Simulation summary

PdTiF$_6$ (space group #225) by HSE => computed VBM–CBM gap 4.39 eV
MnB3 (space group P-6m2) by r²SCAN => computed VBM–CBM gap 0.00 eV
Cr$_3$W$_2$O$_{10}$ (space group #102) by r2SCAN+U => ρ$_{calc}$ 7.20 g/cc, E$_{compound}$ − E$_{competing}$ phases 5 meV per atom
orthorhombic dimolybdenum carbide by r²SCAN => cell volume per atom 12.4 A^3/atom
AlVO$_2$(BO$_3$) (space group #9) by r2SCAN+U (remark: the magnetic order is undecided) => site magnetic moment (max.) 0.82 Bohr magnetons, spontaneous magnetization 0.17 T, energy by which FM order is favored over the best competing order 0.0 meV per magnetic atom
ZnB4Sb3 (space group P1, No. 1) by r2SCAN+rVV10 => ΔE$_f$ 0.06 eV/atom
NaNbN$_2$ (space group #166) by r²SCAN => relative total energy ΔE of the chalcopyrite structure 14 meV per atom
HfFe$_3$Co$_4$ (space group #229) by r²SCAN => cell volume per atom 12.5 A^3/atom
Mn$_2$TiO$_5$ (space group #9) by r2SCAN+U => ΔE$_f$ -2.46 eV/atom
VCrAl (space group P-3m1), (10-11) surface by r²SCAN => γ$_{surf}$ 2.18 J/m2
TiTaMn$_2$ (space group #225) by GGA-PBEsol (remark: the magnetic order is undecided) => site magnetic moment (max.) 0.17 Bohr magnetons, spontaneous magnetization 0.05 T, unsigned degree of spin polarisation at E$_F$ 9 %, energy by which FM order is favored over the best competing order 0.0 meV per magnetic atom
RbHg$_2$O$_2$ (space group #2) by r²SCAN => magnetic moment 0.00 Bohr magnetons per atom
Ni3IrO6 (space group R3) by HSE => ΔE$_f$ -1.07 eV/atom
V$_5$Mn$_2$Zn$_3$ (space group #25) by r²SCAN => site magnetic moment (max.) 3.12 Bohr magnetons, spontaneous magnetization 0.06 T, unsigned degree of spin polarisation at E$_F$ 6 %
Ca2TaWO6 (space group P21/c) by r²SCAN => ρ$_{calc}$ 7.40 g/cc, E$_{compound}$ − E$_{competing}$ phases 171 meV per atom, cohesion energy 6.57 eV/atom
TlNi$_2$Te$_2$ (space group #139), (103) surface plane by r²SCAN => γ$_{surf}$ 0.26 J/m2